First-principles data

compound, symmetry, system, functional, result, experiment
hexagonal CdS, -, -, DFT-PBE, shear modulus (Hill average) 17.45 GPa; Young's modulus (Hill average) 47.28 GPa; elastic constant C11 78.96 GPa; elastic constant C12 45.26 GPa; elastic constant C13 37.94 GPa, "shear modulus 15 GPa, Young's modulus 42 GPa (hexagonal, polycrystal, 293 K), C11 84.31 GPa (wurtzite, single crystal, 300 K, adiabatic), C12 58.1 GPa (hexagonal, single crystal), C13 46.2 GPa (single crystal, 298 K)"
In3AlSb2P2, Amm2, -, PET-OMat-S+D3(BJ) (machine-learned potential), shear modulus (Hill average) 25.59 GPa; Young's modulus (Hill average) 66.26 GPa; Poisson's ratio (Hill average) 0.295; Vickers hardness (empirical estimate) 3.863 GPa; longitudinal speed of sound in a polycrystal 4.225 km/s; transverse speed of sound in a polycrystal 2.279 km/s, -
HfZr4O10, R-3m, -, SevenNet-l3i5 (machine-learned potential), shear modulus (Hill average) 96.34 GPa; Young's modulus (Hill average) 254.4 GPa; elastic constant C11 356.8 GPa; elastic constant C12 155.4 GPa; elastic constant C13 194.6 GPa; elastic constant C33 318.8 GPa, -
marcasite-type RuP2, Pnnm, -, DFT (r2SCAN), shear modulus (Hill average) 153.1 GPa; Young's modulus (Hill average) 366.3 GPa; Poisson's ratio (Hill average) 0.196; longitudinal speed of sound in a polycrystal 8.083 km/s; transverse speed of sound in a polycrystal 4.970 km/s, -
KCeCo2O6, P4/mmm, -, MACE-MPA-0 (machine-learned potential), shear modulus (Hill average) 62.00 GPa; Young's modulus (Hill average) 162.3 GPa; elastic constant C11 177.2 GPa; elastic constant C12 85.31 GPa; elastic constant C13 129.0 GPa; elastic constant C33 330.4 GPa, -
SnCdAs2, P-4m2, -, DFT-PBEsol, shear modulus (Hill average) 20.96 GPa; Young's modulus (Hill average) 55.77 GPa; energy relative to the I-42d structure 23.23 meV/atom, SnCdAs2 (I-42d): Young's modulus 75 GPa
Pb2SbBr, P3m1, constrained to the Pb2SbI lattice, PET-MAD-S 1.6 (machine-learned potential), shear modulus (Hill average) 4.09 GPa; Young's modulus (Hill average) 10.58 GPa; elastic constant C11 26.73 GPa; elastic constant C12 9.84 GPa; elastic constant C13 4.70 GPa; elastic constant C33 6.21 GPa, -
Na2TaNbO6, Fm-3m, -, DFT-PBE, shear modulus (Hill average) 107.6 GPa; Young's modulus (Hill average) 271.1 GPa; elastic constant C11 420.6 GPa; elastic constant C12 71.93 GPa; elastic constant C44 77.09 GPa, -
Mn2CrCo, Pmm2, -, MEAM (force field), shear modulus (Hill average) 34.81 GPa; Young's modulus (Hill average) 97.52 GPa; Poisson's ratio (Hill average) 0.401; longitudinal speed of sound in a polycrystal 5.210 km/s; transverse speed of sound in a polycrystal 2.119 km/s; elastic Debye temperature 313.5 K, -
TiZr2HfN4, P4mm, -, MACE-MPA-0 (machine-learned potential), shear modulus (Hill average) 129.2 GPa; Young's modulus (Hill average) 333.1 GPa; elastic constant C11 432.1 GPa; elastic constant C12 209.7 GPa; elastic constant C13 148.8 GPa; elastic constant C33 489.2 GPa, -
cubic perovskite TiPbO3, -, -, DFT-PBE, shear modulus (Hill average) 95.26 GPa; Young's modulus (Hill average) 243.2 GPa; elastic constant C11 292.0 GPa; elastic constant C12 125.9 GPa; elastic constant C44 104.4 GPa, "C11 234 GPa (cubic paraelectric, 783 K), C44 62 GPa (cubic paraelectric, 783 K); TiPbO3 (P4mm): Young's modulus 81 GPa (298 K)"
face-centered cubic Ag, -, -, PET-OMat-S (machine-learned potential), shear modulus (Hill average) 21.85 GPa; Young's modulus (Hill average) 60.52 GPa; elastic constant C11 102.5 GPa; elastic constant C12 79.89 GPa; elastic constant C44 33.95 GPa; Poisson's ratio (Hill average) 0.385, "shear modulus 29 GPa (fcc), Young's modulus 75 GPa (annealed), C11 123 GPa, C12 89.7 GPa (fcc, single crystal, 298 K), C44 46.1 GPa (A1, single crystal, 298 K, adiabatic), Poisson's ratio 0.37 (fcc, annealed)"
Li4InH4, I4/m, -, PET-OMat-S (machine-learned potential), shear modulus (Hill average) 23.72 GPa; Young's modulus (Hill average) 58.51 GPa; elastic constant C11 54.75 GPa; elastic constant C12 26.48 GPa; elastic constant C13 24.71 GPa; elastic constant C33 69.46 GPa, -
VTi3O8, Cm, -, PET-OMat-S (machine-learned potential), shear modulus (Hill average) 56.89 GPa; Young's modulus (Hill average) 153.1 GPa, -
AlInSc3N5, Cm, -, SevenNet-l3i5+D3(BJ) (machine-learned potential), shear modulus (Hill average) 117.8 GPa; Young's modulus (Hill average) 297.4 GPa; Poisson's ratio (Hill average) 0.262; longitudinal speed of sound in a polycrystal 8.353 km/s; transverse speed of sound in a polycrystal 4.742 km/s; elastic Debye temperature 706.0 K, -
PbTiSr2O6, P4/mmm, -, SevenNet-0 (machine-learned potential), shear modulus (Hill average) 74.96 GPa; Young's modulus (Hill average) 188.7 GPa; elastic constant C11 249.0 GPa; elastic constant C12 67.99 GPa; elastic constant C13 70.30 GPa; elastic constant C33 257.1 GPa, -
diamond cubic Si, Fd-3m, -, MACE-MPA-0 (machine-learned potential), shear modulus (Hill average) 49.18 GPa; Young's modulus (Hill average) 124.0 GPa; elastic constant C11 127.3 GPa; elastic constant C12 65.86 GPa; elastic constant C44 67.38 GPa; Poisson's ratio (Hill average) 0.261, "shear modulus 66.6 GPa (isotropic aggregate from single-crystal elastic constants), Young's modulus 161 GPa (polycrystal, polysilicon), C11 166 GPa (single crystal, 300 K), C12 63.9 GPa (cubic, single crystal, 298 K), C44 79.6 GPa (diamond, single crystal, pure), Poisson's ratio 0.22 (diamond, single crystal)"
Ni2Pt3Co2Pd, P4mm, -, MACE-MPA-0 (machine-learned potential), shear modulus (Hill average) 90.55 GPa; Young's modulus (Hill average) 237.9 GPa; elastic constant C11 362.1 GPa; elastic constant C12 114.7 GPa; elastic constant C13 175.8 GPa; elastic constant C33 265.5 GPa, -
In5P3Sb2, I-4m2, -, DFT (r2SCAN), shear modulus (Hill average) 28.02 GPa; Young's modulus (Hill average) 72.08 GPa; elastic constant C11 100.7 GPa; elastic constant C12 24.66 GPa; elastic constant C13 43.45 GPa, -
Zn3SSe2, I-4m2, -, MACE-MPA-0 (machine-learned potential), shear modulus (Hill average) 28.00 GPa; Young's modulus (Hill average) 72.83 GPa; elastic constant C11 107.1 GPa; elastic constant C12 26.65 GPa; elastic constant C13 49.64 GPa; elastic constant C33 81.35 GPa, -
ZnMg3O4, Cmmm, -, MACE-MPA-0 (machine-learned potential), shear modulus (Hill average) 96.08 GPa; Young's modulus (Hill average) 238.6 GPa; energy relative to the P3m1 structure -31.50 meV/atom; Poisson's ratio (Hill average) 0.242; longitudinal speed of sound in a polycrystal 8.098 km/s; transverse speed of sound in a polycrystal 4.726 km/s, -
vacancy-ordered double perovskite SnCs2Cl6, -, -, PBEsol+D3(BJ), shear modulus (Hill average) 9.13 GPa; Young's modulus (Hill average) 23.12 GPa; elastic constant C11 24.74 GPa; elastic constant C12 12.30 GPa; elastic constant C44 11.82 GPa, -
NiCo3, P2/m, -, EAM (force field), shear modulus (Hill average) 90.79 GPa; Young's modulus (Hill average) 238.8 GPa; Poisson's ratio (Hill average) 0.315; longitudinal speed of sound in a polycrystal 6.204 km/s; transverse speed of sound in a polycrystal 3.224 km/s; elastic Debye temperature 480.2 K, -
Co3ScC, Pm-3m, -, DFT-PBEsol, shear modulus (Hill average) 108.8 GPa; Young's modulus (Hill average) 282.8 GPa; elastic constant C11 433.8 GPa; elastic constant C12 136.0 GPa; elastic constant C44 88.00 GPa; Poisson's ratio (Hill average) 0.300, -